{"formula": "a vacancy of S beside a vacancy of S across the layer in free-standing monolayer 1T-ZrS2", "xc": "dielectric-dependent range-separated hybrid r2SCAN", "remark": "a shallow level, mostly set by the cell's size; depends on the cell's size; such values missed their lab check", "transition level above valence band (+2/+1) [eV]": 1.85, "transition level below conduction band (+2/+1) [eV]": 1.00, "transition level relative to the vacuum level (+2/+1) [eV]": -5.65}
{"formula": "bixbyite In2O3", "sg": "Ia-3", "case": "Ir on In's site, on the 8a site with 6 O neighbours at a mean 2.18 Å", "xc": "G0W0 from r2SCAN + r2SCAN relaxation energies", "remark": "a lower state may be missing; spin-orbit coupling matters here, and is left out; less sure for a partly filled d or f shell; the host's gap may be too narrow; a doubtful quasiparticle; not converged with the cell's size; not checked against measurements", "transition level above valence band (+1/0) [eV]": 2.36}